Calculated properties

When a Ga atom (neighbours O at 1.79, 1.83, 1.88 and 1.89 Å; nearest metal Ga at 3.08 Å; 4.19 Å from the defect) at interstitial H (charge 0; as H on metal; nearest metals Zn at 1.7 Å, Zn at 2.7 Å, Zn at 2.8 Å, Ga at 2.9 Å and Zn at 3.0 Å) in amorphous InGaZnO4 is calculated with LAK on r2SCAN geometries (remark: a learned potential made the glass; this form is never the stable one in HSE06), the spin-up minus spin-down s-electron count in the atomic PAW sphere is 0.001 electrons, the p-orbital spin population in the atom's PAW sphere is 0.004 electrons and the local d spin magnetization in the PAW sphere is 0.002 electrons.